HfNi2Si2 [P4/nmm], (100) surface, 7.4 Å film by r2SCAN => vacuum work function 4.46 eV
rhombohedral Mn₂Fe₄Ni (11-20) surface [#166], 4.8 Å thick by PBEsol (remark: doubtful) => vacuum work function 4.28 eV
trigonal Ni₃Au₂CuSn₆ (11-20) surface [#162], 7.0 Å thick by PBEsol => vacuum work function 4.23 eV
hexagonal La₂Cu₆P₃ (10-10) surface [#189], 18.5 Å thick by BEEF-vdW => vacuum work function 3.15 eV
orthorhombic MgSn₂Sb₂ (100) surface [#36], 9.5 Å thick by LDA => vacuum work function 4.11 eV
Ca5Pb3 [P63/mcm], (10-11) surface, 7.8 Å film by r2SCAN => vacuum work function 3.13 eV
Ag8Zn2Ga [C2/m], (001) surface, 12.2 Å film by HSE06 => vacuum work function 4.03 eV
orthorhombic RhNi₃Si₂ (110) surface [#26], 9.6 Å thick by r2SCAN => vacuum work function 4.70 eV
MgYSn2 [I4/mmm], (100) surface, 4.5 Å film by r2SCAN => vacuum work function 3.21 eV
tetragonal NiCuZnAl (110) surface [#99], 8.2 Å thick by vdW-DF-cx => vacuum work function 4.82 eV
hexagonal MnPt₃ (0001) surface [#194], 9.0 Å thick by TM => vacuum work function 5.27 eV
trigonal ordered Sr₀.₅Ca₀.₅AuZn (11-20) surface [#164], 4.5 Å thick by r2SCAN => vacuum work function 3.15 eV
rhombohedral aluminum (10-11) surface [#166], 12.2 Å thick by HISS => vacuum work function 4.06 eV; vs measured: Al (Fm-3m): work function = 4.28 eV (clean metal electrode)
tetragonal HfNbAg (100) surface [#129], 8.5 Å thick by HSEsol => vacuum work function 3.70 eV
tetragonal Ti₂Mo (001) surface [#139], 4.7 Å thick by r2SCAN => vacuum work function 3.43 eV
tetragonal MgSc₄Ag (101) surface [#123], 12.6 Å thick by HSE06 => vacuum work function 3.15 eV
orthorhombic YGe (100) surface [#62], 11.8 Å thick by HSEsol => vacuum work function 2.35 eV
orthorhombic Zr₂Ni₂In (100) surface [#65], 7.8 Å thick by WC => vacuum work function 3.52 eV
Fe₃Ga, (10-10) surface slab, ca. 13 Å thick, outermost iron exchanged for nickel by r2SCAN => vacuum work function 4.84 eV
BaCaAu2 [Fm-3m], (110) surface, 10.7 Å film by HSE06 => vacuum work function 2.22 eV
ScTaGa [P4/nmm], (001) surface, 14.9 Å film by PBEsol => vacuum work function 3.59 eV
tetragonal Ti₃Nb₂ (001) surface [#139], 7.3 Å thick by r2SCAN+D3(BJ) => vacuum work function 3.32 eV
Fe4Ni5 [I4/mmm], (100) surface, 7.5 Å film by PBEsol => vacuum work function 4.41 eV
cubic AuCu (110) surface [#221], 8.6 Å thick by r2SCAN => vacuum work function 4.94 eV